Formula  Symmetry  Theory  Remark  Formation energy [eV per atom]  expt.
RhPbF₆  R3̄  vdW-DF-cx  doubtful: it includes the strain energy of another functional's geometry  -2.0  -
TaTi3C2N2  P-6m2  r2SCAN  -  -1.3  -
AsP3Te6  Pm  r2SCAN+D3(BJ)  -  0.1  -
AlGaPbS₄  P4/nbm  revTPSS  doubtful: it includes the strain energy of another functional's geometry  -0.8  -
YCu4Ga2  I4/mmm  HSE06  doubtful: it includes the strain energy of another functional's geometry  -0.3  -
Cd₂Ba  Fd3̄m  r2SCAN  -  -0.3  -
AuK₂Rb₂ICl₂  P2/m  r2SCAN+SOC  -  -1.6  -
Al₂Mo  Cmmm  PET-OMat-S (machine-learned potential)  -  -0.2  -
YScCd  I4mm  HSE06  -  -0.2  -
VTiS₂Te₂  P6̄m2  HSE06  doubtful: it includes the strain energy of another functional's geometry  -0.9  -
ordered Ca₂Ta₀.₅Nb₀.₅N₃  C2  r2SCAN  -  -1.4  -
AgTeF₆  Fm3̄m  PBEsol+D3  doubtful: it includes the strain energy of another functional's geometry  -1.8  -
Sr₂ZnSbBi  Pmmn  PBEsol  -  -0.8  -
tetragonal H₄NI  -  LAK  doubtful: it includes the strain energy of another functional's geometry  -0.5  H4NI (Fm-3m): formation enthalpy = -201.4 kJ/mol (298 K)
LuWN3  P21/m  LDA  doubtful: it includes the strain energy of another functional's geometry  -1.3  -
PtLaTe  P6̄m2  rev-vdW-DF2  -  -1.0  -
Ti3PtSe8  P-3m1  HSE06+D3(BJ)  -  -1.1  -
Ta2V3Cr  R-3m  LDA  doubtful: it includes the strain energy of another functional's geometry  -0.1  -
Mo2WRh5  Amm2  MACE-MPA-0 (machine-learned potential)  -  -0.2  -
MgCa₂N₂  Cc  PBEsol  -  -0.8  -
ordered Cd₀.₆Hg₀.₄Se₀.₄Te₀.₆  R3m  PET-OMAD-S (machine-learned potential)  -  -0.3  -
CoV₂C  R3m  PBEsol  -  -0.3  -
TlCaSbCl₆  P312  r2SCAN+SOC  -  -1.6  -
AgBa₂AsO₆  I4/m  r2SCAN  -  -1.8  -
Al₃ZnZr₂  R3̄m  PBEsol  -  -0.5  -
Ga₂Ti₂La  I4/mmm  MS-PBEl  -  -0.4  -
Ga₂InBAs₄  Pm  LDA  doubtful: it includes the strain energy of another functional's geometry  0.0  -
ordered TiSi₀.₅Ge₀.₅O₄  I4̄m2  PBEsol  -  -2.6  -
Bi₂GeO₅  Cmc2₁  r2SCAN  -  -1.5  -
LiAg2BiCl6  R3  LDA  doubtful: it includes the strain energy of another functional's geometry  -1.0  -
Al₃W₃Nb₂TaTi₃  Cmm2  rSCAN  doubtful: it includes the strain energy of another functional's geometry  -0.2  -
BiAgFr₂Br₂Cl₄  I4/mmm  r2SCAN  -  -1.5  -